TaNiSi (space group R-3m), (10-11) face, 13.2 Å film by MACE-MPA-0 (machine-learned potential) → surface formation energy 2.04 J m⁻²
α-niobium hemicarbide (space group Pnma), Si_C, 1 in 8 by rev-vdW-DF2 → density of states within about 0.4 eV of the Fermi energy 0.551 states/eV per atom
MoNbAs3 (space group C2/m) by DFT-PBEsol → formation enthalpy -0.38 eV per atom
Pd5Sn (space group Cmme) by DFT-r2SCAN → formation enthalpy -0.36 eV per atom
In5Cl3I2 (space group C2/m) by DFT-PBEsol (remark: doubtful: it relaxed to a cell whose proportions differ from the given one's by over 8%; without LO-TO splitting) → highest optical phonon frequency at Γ 123 cm⁻¹
cotunnite HfO2 (space group Pnma), Co substituting for Hf, 12.5% Co by DFT-r2SCAN → highest spin magnetic moment among all atomic sites 3.119 μB
MgTa4Rh5 (space group P4/mmm), (110) surface, 8.2 Å film by DFT-HSE06 → E_vac − EF 4.49 eV
Ge6SSeTe4 (space group Pm), Cu_Ge (next to 1 S and 5 Te), 1 in 24 by DFT-HSE06 (remark: doubtful: this method may have relaxed the cell to another structure than the given one) → ΔE_sub 0.01 eV